Simulation summary

perovskite BaTiO3 with 1 Mg for Ti and 1 W for Ti in 8 formula units, lowest arrangement found, stress-free, space group Cm, pseudocubic axes a ≤ b ≤ c, single domain at 0 K and fixed strain
functional: DFT-PBEsol
remark: the same calculation in r2SCAN+rVV10 missed its lab check; the cell is polar, so this may be a frozen ferroelectric's response
smallest principal value of the zero-frequency dielectric tensor: 36.1
intermediate principal static relative permittivity: 91.0
static dielectric constant εs (largest principal component): 112

amorphous mixed oxide of indium, gallium and zinc in the atomic proportions 1:4:1, O atom (bonded to 1 In, 1 Ga and 2 Zn at 1.82 to 2.24 Å), quenched, defect-free, sample ID 6
functional: LAK on r2SCAN geometries
remark: such values missed their lab check; a learned potential made the glass
¹⁷O C_Q: -1.89 MHz

Σ3 (112)[1-10] symmetric tilt grain boundary in fluorite CoSi₂ with P at the Co site, segregant areal density 2.89 nm^-2
functional: PBEsol + Landauer transport
remark: the same calculation in r2SCAN missed its lab check on pure metals' clean boundaries; the solute changed the boundary's structure; may not be converged
increase in resistance-area product over the clean boundary: 0.36 fΩ m²
Sharvin-corrected specific resistance: 1.97 fΩ m²
mean electron reflectivity: 61.6 %
specific Landauer conductance (per unit area): 0.3135 ×10¹⁵ S/m²

the reaction CH2CHCH2* → CH2CCH2* + H* on Si-terminated NiSi2(111) precovered with 2.6 Si per nm², 1.15 nm² cell
functional: RPBE//rev-vdW-DF2
remark: not checked against measurements; the surface itself rearranges
reaction energy for separately adsorbed reactants and products: -0.10 eV

α-PbO₂-type TiO₂ co-doped with 1 In on Ti sites and 1 Cl on O sites in 16 formula units, lowest-energy configuration found, zero stress, space group P1
functional: r2SCAN+rVV10
remark: not checked against measurements; the α-PbO2-type cell's phonons weren't tested
length of the shortest cell axis: 4.598 Å
length of the intermediate cell axis: 4.941 Å
largest of the lattice constants a, b and c: 5.577 Å
V/Z: 31.66 Å3
maximum ionic displacement relative to the ideal sites: 0.40 Å

cubic TaC (space group No. 225), P bound to the C vacancy, P coordinated by 6 Ta
functional: DFT-r2SCAN
ħω_min of the three P normal modes (frozen host): 55 meV
ħω_2 of P in the frozen host (ω1 ≤ ω2 ≤ ω3): 55 meV
ħω_max of the three P modes (fixed host): 55 meV

wurtzite AlN (space group No. 186), Zn–H defect pair (Zn_Al–Hᵢ), overall spin moment 1 μB when the defect charge is +1, 0 μB when it is 0
functional: r2SCAN + one-dimensional multiphonon theory with HSE06 coupling
remark: one charge would lose its carrier to a band; other routes probably dominate; such values missed their lab check badly, and real capture can be far faster
hole-capture cross section of the 0 charge state at 300 K, direct multiphonon process: 9.9e-21 cm²

pristine (0001) facet of α-phase Al₂O₃, surface O atom (bonded to 5 Al; 2.2 Å below the adsorbate-free surface's top heavy atom) beside the adsorbed product of the step CCTBA → CO* + C11H10Co2O5* (CCTBA dissociates at its Co-C bond), surface coverage 0.73 nm⁻²
functional: r2SCAN on r2SCAN+rVV10 geometries
remark: the product may have lower forms
ground-state QTAIM charge of O: -1.70 e
final-state partial charge on O from Bader analysis, including the charge of the core hole: -0.99 e